ScPOTeSe2 (P1)
functional: HSE06 hybrid DFT
remark: without LO-TO splitting
highest-frequency Γ mode without LO–TO splitting: 960 cm⁻¹

AgSbF4 (P4/mmm)
functional: TPSSh
computed energy band gap: 2.70 eV

TiTa2Sb (P42/mmc), lattice parameters set to TiV2Sb values
functional: optB88-vdW
mean density of states in a window of roughly ±0.2 eV centred on E_F: 0.983 states/eV per atom

Mg2OS (Pmmn)
functional: r2SCAN meta-GGA
cell volume per atom: 13.8 Å³/atom

BeZn3STe3 (R3m)
functional: MACE-MPA-0 (machine-learned potential)
lowest zone-center optical phonon frequency (negative if imaginary): 34.44 cm⁻¹

rutile-type iridium oxide, uniaxially strained by -1% along [110]
functional: mBEEF
mean density of states in a window of roughly ±0.2 eV centred on E_F: 0.474 states/eV per atom
energy difference ΔE with respect to the unstrained lattice: 1.829 meV/atom
longitudinal stress in uniaxial tension (+) or compression (−): -4.923 GPa

ScPd2Ag (P4/mmm)
functional: PET-OMat-S (machine-learned potential)
C44: 67.89 GPa
Poisson's ratio (Hill): 0.322
polycrystalline longitudinal sound velocity: 4.628 km/s
S-wave velocity of the polycrystalline material: 2.374 km/s
Debye temperature (elastic): 309.8 K

BaFBr (Pnma)
functional: r2SCAN+D3(BJ)
remark: without LO-TO splitting
highest-frequency Γ mode without LO–TO splitting: 273 cm⁻¹

ordered Rb2S0.5Se0.5 (P4/mmm)
functional: r2SCAN+D4
static dielectric constant ε_0: 5.7

Mg6ZrTe8 (Fm-3m)
functional: DFT (PBEsol)
computed E_g^dir: 0.235 eV

AgMn2InTe4 (I-42m), -1.5% biaxial strain in the (001) plane
functional: PBEsol+DMFT
largest long-lived d-shell local moment in the paramagnetic state: 4.812 Bohr magnetons
largest equal-time local magnetic moment of any d shell: 4.832 Bohr magnetons

Au2AgIn (I4/mmm)
functional: PET-OMat-S (machine-learned potential)
G_VRH: 12.27 GPa
modulus of elasticity (Hill average): 35.28 GPa
C11: 104.7 GPa
C12: 81.81 GPa
C13: 93.74 GPa
C33: 105.0 GPa

Sr2IrH5 (I4mm), uniaxially strained by +2.4% along [001]
functional: DFT (PBEsol)
lowest zone-center optical phonon frequency (negative if imaginary): 111.1 cm⁻¹

Sr2AgAuO4 (C2/m)
functional: r2SCAN meta-GGA
remark: without LO-TO splitting
highest-frequency Γ mode without LO–TO splitting: 551 cm⁻¹

ordered Sn1.5Ge1.5Pb2 (R3m)
functional: PET-OMat-S (machine-learned potential)
G_VRH: 10.60 GPa
modulus of elasticity (Hill average): 28.78 GPa
C11: 47.90 GPa
C12: 23.24 GPa
C13: 27.52 GPa
C33: 51.95 GPa

Hf3V3C2N4 (P3m1), lattice parameters set to Ti3V3C2N4 values
functional: r2SCAN meta-GGA
mean nearest-neighbour (NN) spacing: 2.068 Å
average nearest-neighbor distance at the 6-coordinate Hf site: 2.156 Å

ordered PbGe0.5Si3.5 (R3m), lattice parameters set to Sn2GeSi7 values
functional: r2SCAN+rVV10
computed energy band gap: 0.00 eV

Ga3AlAs2Sb2 (R3m)
functional: HSE12s+SOC
remark: doubtful: the gap is so narrow that the bands may be crossed or inverted
computed energy band gap: 0.14 eV

Ba2AuAs (R3m)
functional: DFT (PBEsol)
remark: doubtful
hole effective mass (harmonic mean over directions): 1.460 m0

Mg3Zn4S7 (R3m)
functional: DFT (PBEsol)
CBM effective mass: 0.20 m0

Ag3In (I4/mmm)
functional: PET-OMat-S (machine-learned potential)
heat of formation: -0.06 eV/atom

MgSnZn2Te4 (I-4), on the lattice of CdSnZn2Te4
functional: r2SCAN+rVV10+SOC
computed E_g^dir: 1.412 eV

HfTaMg2 (P4/mmm)
functional: r2SCAN meta-GGA
D_calc: 8.458 g/cm^3
mean nearest-neighbour (NN) spacing: 2.961 Å
cell length a: 4.188 Å
c: 4.568 Å
average nearest-neighbor distance at the 12-coordinate Mg site: 3.053 Å

Y2ZnAlC (P4/mmm)
functional: r2SCAN meta-GGA
cell volume per atom: 19.4 Å³/atom